formula & space group & case & functional & remark & result \\
\hline
Pb$_{3}$Hf$_{2}$SnO$_{9}$ & P3m1 & Sb incorporated on the Pb sublattice (SbPb) (site 3 of 3), 1-in-9 replacement & r2SCAN & - & energy of substitution 2.61 eV \\
Zr$_{3}$Co$_{2}$Cu & P4/mmm & - & PBEsol & - & mean density of states in a window of roughly ±0.2 eV centred on E$_{F}$ 0.989 states/eV per atom \\
Pb2AlTaO6 & Fm-3m & Ti substituting for Al, 1 in 4 & HSE06 & doubtful: the moment doesn't fit the electron count, so bands are partly filled on this k-mesh & theoretical max. energy gap near E$_{F}$ 3.292 eV; theoretical E$_{gap}$ (HOMO-LUMO) 0.000 eV; total spin magnetic moment of the cell 0.750 Bohr magnetons; maximum local spin moment 0.370 Bohr magnetons \\
Zr$_{3}$Au$_{3}$Cu$_{2}$ & P$\bar{6}$2m & (10$\bar{1}$0) slab, 17.8 Å thick film & SOGGA & doubtful: it includes the strain energy of another functional's geometry & surface energy per unit area 1.91 J m-2 \\
B11 TiAu & P4/nmm & As incorporated on the Ti sublattice (AsTi), 1-in-16 replacement & SevenNet-0 (machine-learned potential) & - & energy of substitution 0.78 eV \\
ZrAu$_{2}$Ga & - & slab cut parallel to the (110) plane, approx. thickness 9 Å, Cu instead of the outermost Au & HSE06 & doubtful: this k-mesh is coarse for a metal & vacuum work function 4.46 eV \\
Ge$_{2}$Te$_{3}$ & - & Al incorporated on the Ge sublattice (AlGe) (4-fold site) in a sheet, dopant: Al, 6.25% & r2SCAN & - & separation of the outermost nuclei along the surface normal 3.791 angstrom; average distance from the dopant site to its 4 nearest neighbors 2.561 angstrom; relative variation of the area per atom -0.281 % \\
ScRhCoIn & F$\bar{4}$3m & (110) slab, 8.8 Å thick film & r2SCAN & - & surface energy per unit area 1.71 J m-2 \\
Al$_{6}$As$_{5}$Sb & P3m1 & neutral missing As atom (VAs) (site 2 of 5), supercell of 48 atoms & revTPSS & doubtful: the moment doesn't fit the electron count, so bands are partly filled on this k-mesh & theoretical E$_{gap}$ (HOMO-LUMO) 0.000 eV \\
Zr$_{3}$Ti$_{4}$As$_{4}$ & Immm & - & OFR2 & - & mean density of states in a window of roughly ±0.4 eV centred on E$_{F}$ 0.661 states/eV per atom \\
In2AlNAs2 & I-4m2 & (100) surface, 4.0 Å film & HSE06 & - & theoretical band gap 1.23 eV \\
BaAg$_{2}$GeS$_{4}$ & I222 & (010) slab, 10.3 Å thick film & PBEsol+D3(BJ) & - & ionization energy 5.30 eV \\
Ga$_{3}$Bi & P6$_{3}$/mmc & (10$\bar{1}$0) slab, 11.4 Å thick film & PET-OMAD-S (machine-learned potential) & - & surface energy per unit area 0.34 J m-2 \\
Cu$_{2}$O & Pn$\bar{3}$m & (311) slab, 7.6 Å thick film & r²SCAN+D4 & doubtful: it includes the strain energy of another functional's geometry & surface energy per unit area 1.47 J m-2 \\
Al$_{5}$P$_{4}$As & Cm & (010) slab, 3.9 Å thick film & HSE06 & - & theoretical E$_{g}$ (direct) 3.075 eV \\
CoAl$_{3}$ & P$\bar{3}$m1 & - & r2SCAN & - & mean density of states in a window of roughly ±0.2 eV centred on E$_{F}$ 0.458 states/eV per atom; Fermi-surface average of v$_{F}$ 5.364 10⁵ m/s; spin polarisation in the vicinity of the Fermi level -22.79 %; maximum local spin moment 1.048 Bohr magnetons \\